1. 4H-SiC in P6$_{3}$mc, No. 186, tantalum-for-silicon substitution, 4H polytype, charge -1, spin 1, on the quasi-cubic site of Si, about C3v symmetry, nucleus: C with 3 Si at 1.86 Å and 1 Ta at 2.21 Å, 2.21 Å from the atom with the most spin: PBEsol on HSE06 geometries isotropic ¹³C hyperfine coupling a -8.84 MHz, axial ¹³C hyperfine coupling b (A∥ = a + 2b) -0.09 MHz, net spin on the atom (in its Voronoi cell) 0.044 electrons
2. diamond (C), substitutional tin impurity adjacent to a monovacancy, charge +1, spin 1/2, about C2h symmetry, nucleus: C with 4 C at 1.54 to 1.56 Å, 4.49 Å from the atom with the most spin, mean of 4 alike: PBEsol on HSE06 geometries (remark: not a gapped ground state in this method) isotropic ¹³C hyperfine coupling a 3.84 MHz, axial ¹³C hyperfine coupling b (A∥ = a + 2b) 0.88 MHz, net spin on the atom (in its Voronoi cell) 0.006 electrons
3. ordered Hf$_{0.5}$Zr$_{0.5}$O$_{2}$ in Pc, No. 7, carbon-for-oxygen substitution adjacent to a magnesium-for-hafnium substitution, polar orthorhombic phase, Hf and Zr in alternate (001) planes, charge +1, spin 1/2, on the O site with 2 Hf and 1 Zr at a mean 2.11 Å, about C1 symmetry, nucleus: C with 2 O at 1.38 to 1.41 Å, 1 Mg at 2.23 Å and 1 Hf at 2.26 Å, part of the defect and with the most spin: r2SCAN on HSE06 geometries (remark: this charge is never the stable one; in a test radical the isotropic part was over 25% off the all-electron value) isotropic ¹³C hyperfine coupling a 124 MHz, axial ¹³C hyperfine coupling b (A∥ = a + 2b) 63.3 MHz
4. monoclinic HfO$_{2}$ in P2$_{1}$/c, No. 14, carbon-for-oxygen substitution adjacent to a tin-for-hafnium substitution, charge +1, spin 1/2, on the O site with 3 Hf at a mean 2.08 Å, about C1 symmetry, nucleus: C with 1 O at 1.41 Å, 1 Sn at 2.14 Å and 2 Hf at 2.31 to 2.33 Å, part of the defect and with the most spin: DD-PBE0 on HSE06 geometries (remark: this charge is never the stable one) isotropic ¹³C hyperfine coupling a 93.6 MHz, axial ¹³C hyperfine coupling b (A∥ = a + 2b) 63.5 MHz, net spin on the atom (in its Voronoi cell) 0.683 electrons